At the r2SCAN+rVV10 level, Ba(SeH)I [C2/m] shows a number of electrons in occupied 5p states per Ba atom of 6.0, a band center ε_5p − E$_{VBM}$ of occupied Ba states of -12.15 eV, a number of electrons in occupied 1s states per H atom of 0.8, a band center ε_1s − E$_{VBM}$ of occupied H states of -5.40 eV, a number of electrons in occupied 4p states per Se atom of 5.0 and a band center ε_4p − E$_{VBM}$ of occupied Se states of -1.23 eV.